{"formula": "K8CaTe6", "sg": "I-42m", "xc": "r²SCAN+rVV10", "bare intraband plasma frequency ħω_p [eV]": 2.13, "lowest bare plasma energy over all polarisations [eV]": 0.26, "lowest plasmon energy [eV]": 1.88, "width of the transparent window on the high-energy side of the plasmon [eV]": 1.80, "percentage of solar radiation absorbed by an opaque slab [%]": 74, "T_vis of a 10 nm film [%]": 97}
{"formula": "tin ditelluride (SnTe₂)", "sg": "P-3m1", "xc": "r²SCAN+rVV10", "bare intraband plasma frequency ħω_p [eV]": 2.16, "lowest bare plasma energy over all polarisations [eV]": 1.98, "lowest plasmon energy [eV]": 15.72, "percentage of solar radiation absorbed by an opaque slab [%]": 55, "T_vis of a 10 nm film [%]": 35, "width of the energy range where the principal components of Re ε differ in sign [eV]": 0.00}
{"formula": "GaIn₂Mg₆", "sg": "P-62m", "xc": "r2SCAN", "bare intraband plasma frequency ħω_p [eV]": 5.40, "lowest bare plasma energy over all polarisations [eV]": 3.93, "lowest plasmon energy [eV]": 11.77, "localized surface plasmon resonance quality factor −ε_1/ε_2 at 633 nm": 0.61, "percentage of solar radiation absorbed by an opaque slab [%]": 25, "T_vis of a 10 nm film [%]": 9}
{"formula": "Ti₂CaN₃", "sg": "Immm", "xc": "r2SCAN", "bare intraband plasma frequency ħω_p [eV]": 2.89, "lowest bare plasma energy over all polarisations [eV]": 2.48, "lowest plasmon energy [eV]": 12.62, "interband transition threshold [eV]": 0.33, "percentage of solar radiation absorbed by an opaque slab [%]": 67, "T_vis of a 10 nm film [%]": 58}
{"formula": "In₇Rh₄La₃", "sg": "C2/m", "xc": "r2SCAN", "bare intraband plasma frequency ħω_p [eV]": 3.22, "lowest bare plasma energy over all polarisations [eV]": 2.13, "lowest plasmon energy [eV]": 12.16, "localized surface plasmon resonance quality factor −ε_1/ε_2 at 633 nm": 0.32, "percentage of solar radiation absorbed by an opaque slab [%]": 39, "T_vis of a 10 nm film [%]": 27}
{"formula": "Al₅AgY₆", "sg": "Cmmm", "xc": "r2SCAN", "bare intraband plasma frequency ħω_p [eV]": 2.86, "lowest bare plasma energy over all polarisations [eV]": 2.73, "lowest plasmon energy [eV]": 13.12, "localized surface plasmon resonance quality factor −ε_1/ε_2 at 633 nm": 0.03, "percentage of solar radiation absorbed by an opaque slab [%]": 44, "T_vis of a 10 nm film [%]": 20}
{"formula": "AlV₈Nb₃", "sg": "P3m1", "xc": "r2SCAN", "bare intraband plasma frequency ħω_p [eV]": 2.69, "lowest bare plasma energy over all polarisations [eV]": 1.55, "lowest plasmon energy [eV]": 19.74, "localized surface plasmon resonance quality factor −ε_1/ε_2 at 633 nm": 0.01, "percentage of solar radiation absorbed by an opaque slab [%]": 36, "T_vis of a 10 nm film [%]": 14}
{"formula": "MoV₃Hf₂", "sg": "R-3m", "xc": "r2SCAN", "bare intraband plasma frequency ħω_p [eV]": 3.44, "lowest bare plasma energy over all polarisations [eV]": 3.24, "lowest plasmon energy [eV]": 19.47, "percentage of solar radiation absorbed by an opaque slab [%]": 37, "T_vis of a 10 nm film [%]": 11, "width of the energy range where the principal components of Re ε differ in sign [eV]": 0.00}
{"formula": "Y₃LaSe₄", "sg": "P6₃/mmc", "xc": "r²SCAN+rVV10", "bare intraband plasma frequency ħω_p [eV]": 3.53, "lowest bare plasma energy over all polarisations [eV]": 3.07, "lowest plasmon energy [eV]": 2.54, "width of the transparent window on the high-energy side of the plasmon [eV]": 0.00, "localized surface plasmon resonance quality factor −ε_1/ε_2 at 633 nm": 1.7, "percentage of solar radiation absorbed by an opaque slab [%]": 37}
{"formula": "Y2Ga3Al2", "sg": "Cmcm", "xc": "r2SCAN", "bare intraband plasma frequency ħω_p [eV]": 3.72, "lowest bare plasma energy over all polarisations [eV]": 2.34, "lowest plasmon energy [eV]": 14.24, "localized surface plasmon resonance quality factor −ε_1/ε_2 at 633 nm": 0.01, "percentage of solar radiation absorbed by an opaque slab [%]": 39, "T_vis of a 10 nm film [%]": 15}
{"formula": "Sn₃Ir₂La₄Ge₂", "sg": "C2/m", "xc": "r2SCAN", "bare intraband plasma frequency ħω_p [eV]": 2.70, "lowest bare plasma energy over all polarisations [eV]": 1.58, "lowest plasmon energy [eV]": 13.82, "percentage of solar radiation absorbed by an opaque slab [%]": 50, "T_vis of a 10 nm film [%]": 27, "width of the energy range where the principal components of Re ε differ in sign [eV]": 0.00}
{"formula": "Zr2Fe3Ni", "sg": "P63/mmc", "xc": "r2SCAN", "bare intraband plasma frequency ħω_p [eV]": 1.65, "lowest bare plasma energy over all polarisations [eV]": 1.55, "lowest plasmon energy [eV]": 16.63, "localized surface plasmon resonance quality factor −ε_1/ε_2 at 633 nm": 0.11, "percentage of solar radiation absorbed by an opaque slab [%]": 37, "T_vis of a 10 nm film [%]": 16}